Compound  Space group  Method  Volume [Å³/atom]
MgPt5  #65  EAM (force field)  15.4